DFT results

| Crystal | Space group | experimental value | Theory | Result |
|---|---|---|---|---|
| Li3N | Fm-3m | Li3N (P6/mmm): formation enthalpy -164.56 kJ/mol (298 K) | r2SCAN | formation energy from the elements -0.30 eV per atom |
| MgFe3O2(PO4)2 | P21/c | - | r²SCAN+U | density 3.88 g/cm³; decomposition energy ΔE$_{d}$ (compound minus competing phases) 7 meV per atom |
| Zn$_{2}$TiSe$_{4}$ | #121 | - | HSE06+D3 | formation energy from the elements -0.83 eV per atom |
| Cu$_{2}$MgO$_{4}$ | #13 | - | LDA | atomic volume 10.4 Å³/atom |
| LiZnGaP$_{2}$ | #115 | - | HSE06 | calculated energy gap 1.69 eV |
| LaOF | #189 | - | HSE06 | calculated energy gap 4.38 eV |
| Li2CoInO4 | P2/c | - | r²SCAN+U | density 5.53 g/cm³; decomposition energy ΔE$_{d}$ (compound minus competing phases) 55 meV per atom |
| CsY(SO$_{4}$)$_{2}$ | #147 | - | HSE06 | magnetic moment per atom 0.00 μB per atom |
| Bi$_{2}$TaO$_{4}$F$_{3}$ | #8 | - | r²SCAN+D4 | density 9.30 g/cm³; decomposition energy ΔE$_{d}$ (compound minus competing phases) 77 meV per atom |
| UTc$_{2}$Al | #225 | - | PBE | calculated energy gap 0.00 eV |
| Ta$_{3}$SiC | #63 | - | r2SCAN | density 13.67 g/cm³; decomposition energy ΔE$_{d}$ (compound minus competing phases) 12 meV per atom; cohesive energy per atom 7.91 eV per atom; DOS at E$_{F}$ 0.40 per eV per atom |
| Rb2SnSb2 | Ibam | - | r²SCAN+rVV10 | formation energy from the elements -0.47 eV per atom |